Simulation summary

compound  space group  system  functional  result  experiment
InFe$_{15}$GdSi$_{15}$O$_{48}$  P1  -  r2SCAN+U  density ρ 4.25 g cm⁻³; decomposition energy ΔE$_{d}$ (compound minus competing phases) 22 meV atom⁻¹  -
SnMg$_{7}$Te$_{8}$  F-43m  -  DFT-r2SCAN  E$_{f}$ -0.90 eV/atom  -
HfZn$_{2}$K$_{2}$SeS$_{4}$  C2/c  -  DFT-r2SCAN  magnetization M 0.00 μB/atom  -
HfCo$_{2}$Ge  Fm-3m  (331) slab  DFT-r2SCAN  electron work function 4.27 eV  -
BaCoO2  Cmmm  -  r2SCAN+U  max. atomic moment 2.46 Bohr magnetons; magnetic polarization J 0.00 T; E(lowest non-FM order) − E(FM) -114 meV per magnetic atom  -
Cs2(N3)I  I4/mmm  -  r2SCAN+rVV10  calculated electronic band gap 4.54 eV  -
NbW10Mo3As  P4/nmm  -  DFT-r2SCAN  E$_{f}$ -0.05 eV/atom  -
ErKS$_{2}$  R-3m  -  the study of doping limits (r2SCAN, against HSE06's band edges)  lowest Fermi level attainable by p-type doping, referenced to the VBM 0.03 eV; n-type doping limit below the conduction band minimum -0.81 eV  -
In$_{2}$LiKS$_{4}$  I-42m  face: (0 0 1)  r2SCAN+rVV10, with faces that a learned potential relaxed and DFT didn't  E$_{form}$ of a 5 nm particle from MLFF-relaxed slabs not re-relaxed in DFT -0.944 eV/atom  -
GaCuRbSb$_{2}$O$_{8}$  P4$_{2}$/m  -  DFT-r2SCAN  E$_{f}$ -1.59 eV/atom  -
Zn$_{11}$Ir$_{2}$  I-43m  -  DFT-r2SCAN  magnetization M 0.00 μB/atom  -
GaRh$_{3}$Te  P4/nmm  interstitial helium  DFT-r2SCAN  difference in total cell magnetic moment (with minus without one interstitial He atom) 0.00 Bohr magnetons  -
In$_{14}$AgSr$_{8}$SbSe$_{16}$S$_{16}$  Pm  -  HSEsol  atomic volume 26.8 Å³/atom  -
HfMgB$_{4}$  P6/mmm  -  DFT-r2SCAN  density ρ 6.93 g cm⁻³; decomposition energy ΔE$_{d}$ (compound minus competing phases) 29 meV atom⁻¹; cohesive energy per atom 6.07 eV/atom; DOS at E$_{F}$ 0.11 per eV per atom  -
skutterudite NiP$_{3}$  -  -  DFT-r2SCAN  E$_{f}$ -0.33 eV/atom  formation enthalpy -157.8 kJ/mol (298 K, relative to white phosphorus)
ZrMgSr$_{3}$O$_{6}$  R-3c  -  DFT-HSE06  calculated electronic band gap 5.61 eV  -
Ca2ZnAl2GeSi2  P3m1  -  DFT-r2SCAN  incompressibility 63 GPa  -
V$_{3}$Y$_{4}$SiO$_{16}$  C222  -  r2SCAN+U  incompressibility 140 GPa  -
Sn$_{2}$AlTi$_{9}$CsSb$_{4}$  P-6m2  -  a learned potential, on slabs that it relaxed and DFT didn't  ⟨γ⟩_Wulff (MLIP-relaxed slabs, not DFT-relaxed) 0.58 J m-2; surface area share of the dominant form in the equilibrium morphology (slabs relaxed by ML potential, not DFT) 69 %; flatness of the equilibrium crystal shape from slabs relaxed with a machine-learning potential rather than DFT 4.37; equilibrium crystal shape (ECS) elongation from MLFF-relaxed slabs without DFT relaxation 1; Wulff particle sphericity Ψ (surface slabs relaxed by a machine-learning force field, not DFT) 0.66  -
RbCa3FeTa3O13  P21  (001) surface  the study of adsorption in HSE06+D4 (starting from r2SCAN's structures)  HSE06-D4 adsorption energy of H$_{2}$O -0.73 eV  -
In12Ga4BiP15  I-43m  -  DFT-r2SCAN  atomic volume 25.0 Å³/atom  -
Ru$_{15}$NbTi$_{16}$  Fm-3m  -  DFT-r2SCAN  density ρ 8.47 g cm⁻³; decomposition energy ΔE$_{d}$ (compound minus competing phases) 17 meV atom⁻¹; cohesive energy per atom 6.27 eV/atom; DOS at E$_{F}$ 0.35 per eV per atom  -
NbZrSi  P4/nmm  -  DFT-r2SCAN  magnetization M 0.00 μB/atom  -
Ac2Al9  I4/mmm  -  DFT-r2SCAN  rms Fermi velocity 5.52 10⁵ m/s; ω$_{p}$ (E ∥ a) 4.59 eV; b-axis plasma energy ħω_p 4.59 eV; c-axis plasma frequency 1.94 eV  -